[r2SCAN on r2SCAN+rVV10 geometries] a free-standing (-111) film of 3 cation layers cut from monoclinic (P21/c) HfO2, with 4 × (O replaced by 2 F) on each face per 44 Å² cell (remark: not checked against measurements): specific surface energy (mean of both faces, relative to the crystal and free HF and H2O at 0 K) = -1.2 J/m², relative energy ΔE with the bulk m-phase (P21/c) and isolated HF and H₂O at 0 K as reference states = -533.7 meV per cation, substitution energy per O replaced with 2 F, relative to the clean slab, with HF as reactant and H₂O as by-product (negative if exothermic) = -1.660 eV, abs. face-to-face vacuum-level offset = 0.00 eV
[LDA on r2SCAN+rVV10 geometries] free-standing (010) slab of polar orthorhombic (Pca21) ZrO₂ with 6 cation layers, polarization along c, NH substituted for O on both surfaces, 1 per surface per 27 Å² cell (remark: not checked against measurements): specific surface energy (mean of both faces, relative to the crystal and free NH3 and H2O at 0 K) = 2.8 J/m², relative energy ΔE with the bulk m-phase (P21/c) and isolated NH₃ and H₂O at 0 K as reference states = 819.2 meV per cation, ΔE_bulk of the parent phase relative to the m-phase (P21/c) = 40.1 meV per cation, ΔE_rxn of the bare slab with NH₃, evolving H₂O, per O exchanged for NH (negative if exothermic) = 1.446 eV
[LDA on r2SCAN+rVV10 geometries] a free-standing (101) film of 8 cation layers cut from polar orthorhombic (Pca21) Hf0.5Zr0.5O2, polar axis c, Hf and Zr in alternate planes, with 4 H2O taken up on each face and 1 × (H⁺ taken off on the positive face and H⁺ added on the negative face) per 37 Å² cell (remark: not checked against measurements): specific surface energy (mean of both faces, relative to the crystal and free H2O at 0 K) = -1.1 J/m², energy measured from the monoclinic (P21/c) bulk and a reservoir of free H₂O at 0 K = -258.8 meV per cation, ΔE_bulk of the parent phase relative to the m-phase (P21/c) = 43.3 meV per cation, H₂O adsorption energy per cell relative to the bare film (negative = favorable) = -14.279 eV